DFT results

SrPb2S3 (space group #164)
functional: AM05
mean atomic volume: 27 Å^3/atom

Ni4LiSb (space group #12)
functional: AM05
remark: doubtful: it includes the strain energy of another functional's geometry
ΔH_f: -0.2 eV atom⁻¹